At the DFT-r2SCAN level, IO2F (Cc) shows a largest coupling of a longitudinal thickness vibration of 36.9 %, a largest longitudinal piezoelectric strain coefficient of 47.0 pC/N, a largest longitudinal piezoelectric stress coefficient of 1.36 C/m², a largest longitudinal piezoelectric voltage coefficient of 396.2 mV m/N, a hydrostatic piezoelectric coefficient of 43.4 pC/N and a largest piezoelectric shear coefficient of 74.9 pC/N.

At the DFT-r2SCAN level, Hf3CTe (Cmcm, #63) shows a density of 12.38 g/cm³, an energy above competing phases of 51 meV/atom, a cohesive energy of 6.56 eV/atom and a states at Fermi level of 0.26 per eV per atom.